Calculated properties

PET-MAD-S 1.6 (machine-learned potential) gives MgSnN2 (space group R3m) (+2% biaxial strain in the (11-20) plane) a volume per atom of 14.5 Å³ per atom.